Calculated properties

## F diffusion along the coincidence interface of W(001) with TiN(001), matched at 8:9 surface cells, rotated by 45°, TiN strained by -0.2% and -0.2%
RPBE results
remark: the same calculation in r2SCAN missed its lab check; an idealized interface
migration barrier of the pair of substitutional F and a vacancy on W sites (along [010]): 3.32 eV
migration barrier of the pair of substitutional F and a vacancy on W sites (along [-100]): 3.32 eV
migration barrier of the interstitial F (along [010]): 2.08 eV
migration barrier of the interstitial F (along [-100]): 2.08 eV